{"formula": "NiPt8Cu2", "sg": "C2/m", "xc": "r2SCAN meta-GGA", "average Ni Bader charge [e]": 0.58, "average Pt Bader charge [e]": -0.18, "average Cu Bader charge [e]": 0.43}
{"formula": "SrLa2Rh", "sg": "R3m", "xc": "r2SCAN meta-GGA", "⟨V_Bader⟩(Sr) [Å^3]": 46.1, "⟨V_Bader⟩(La) [Å^3]": 36.7, "⟨V_Bader⟩(Rh) [Å^3]": 33.4}